crystal; symmetry; system; experimental value; theory; remark; conduction band minimum below the vacuum level [eV]
t-HfO2 (100); -; 9.0 Å film; HfO2 (phase not stated): electron affinity = 2.5 eV; r2SCAN meta-GGA; -; 1.69
MgCd2PAs (11-20); P3m1; 4.2 Å film; -; GGA-PBEsol; -; 3.99
BN; P-6m2; sheet, 3 layers; BN (cubic, F-43m): electron affinity = -0.3 eV; r²SCAN+rVV10; -; 1.02
Al3PAs2; I-4m2; (100) surface, 7.9 Å film; -; PBE+D3; -; 4.31
Zr2TiSnN4Cl4; Fmm2; 2D form, 3 layers; -; r²SCAN+D3(BJ); doubtful; 5.09
R-Nb2O5 (110); -; 3.7 Å film; Nb2O5 (phase not stated): electron affinity = 4.33 eV; r2SCAN meta-GGA; -; 4.05
ZB InP (110); -; 6.2 Å film; electron affinity = 4.38 eV (single crystal, (110) face, photoelectric threshold minus gap); HSE06@PBE; -; 4.41
BiSb3 (11-20); R3m; 6.6 Å film; -; GGA-PBE; -; 4.10
NaCdSb; Pnma; (010) surface, 9.4 Å film; -; GGA-PBEsol; -; 3.45
TaVO5; P21/m; 2D form, 1 layer; -; r2SCAN meta-GGA; -; 6.82
SnHfO3; R-3; 2D form, 2 layers; -; DFT-LDA; -; 2.71
Ga2PAs; -; (100) thin film, about 8 Å thick ({11-20} on the underlying hexagonal axes); -; TPSS; -; 3.72
cubic SbNa3 (110); -; 10.7 Å film; SbNa3 (hexagonal, P63/mmc): electron affinity = 2.5 eV (n-type); AM05; -; 2.36
orthorhombic PbF2 (001); -; 15.7 Å film; -; RPBE; -; 1.93
Al2NP (11-20); P3m1; 5.2 Å film; -; HSE06+D3(BJ); -; 3.57
α-MgCl2; -; 2D form, 1 layer; -; PBE+D3(BJ); -; 2.17